Calculated properties

B27 TiSi was studied in PBE, where its maximum distance from Ti to its first-shell neighbors equals 2.769 Å.
ordered Zr0.5Ti0.5Si2 (space group Amm2, no. 38) (-0.5% axial strain in the [010] direction) was studied in PBE, where its maximum distance from Ti to its first-shell neighbors equals 2.794 Å and its mean transverse normal strain equals 0.143 %.
La2TiO5 (space group Pnma) (-2% biaxial strain in the (010) plane) was studied in r²SCAN, where its maximum distance from Ti to its first-shell neighbors equals 2.042 Å and its strain along the (010) plane normal equals 1.769 %.
Within PBEsol, Mg3Ti2O7 (space group Cmc2_1, no. 36) is found to have a maximum distance from Ti to its first-shell neighbors of 2.041 Å.
HfTiS4 (space group Cmmm) (+1.5% biaxial strain in the (001) plane) was studied in PBE, where its maximum distance from Ti to its first-shell neighbors equals 2.560 Å and its strain along the (001) plane normal equals -1.100 %.
Ti3CrCN3 (space group Cm) (-1% uniaxial strain along [001]) was studied in r²SCAN, where its maximum distance from Ti to its first-shell neighbors equals 2.171 Å and its mean transverse normal strain equals 0.221 %.
Pb2ZrTiO6 (space group Pmm2, no. 25) (under biaxial strain of -1.2% in the (010) plane) was studied in PBE, where its maximum distance from Ti to its first-shell neighbors equals 2.032 Å and its strain along the (010) plane normal equals 0.849 %.
Hf2ZrTiO8 (space group C222, no. 21) was studied in PBEsol, where its maximum distance from Ti to its first-shell neighbors equals 2.028 Å.
TiVO4 (space group Cmmm, no. 65) (-1% axial strain in the [010] direction) was studied in PBE, where its maximum distance from Ti to its first-shell neighbors equals 1.999 Å and its mean transverse normal strain equals 0.126 %.
TiSiO4 (space group C2, no. 5) (under biaxial strain of +1% in the (001) plane) was studied in PBE, where its maximum distance from Ti to its first-shell neighbors equals 1.821 Å and its strain along the (001) plane normal equals -1.053 %.
TiW (space group Cmmm, no. 65) (under biaxial strain of -1% in the (001) plane) was studied in PBEsol, where its maximum distance from Ti to its first-shell neighbors equals 2.724 Å and its strain along the (001) plane normal equals 1.205 %.
Within r²SCAN, ordered Zr0.5Ti0.5Si (space group Pmmm, no. 47) (under an applied pressure of 12 GPa) is found to have a maximum distance from Ti to its first-shell neighbors of 2.837 Å and a change in cell volume of -8.057 %.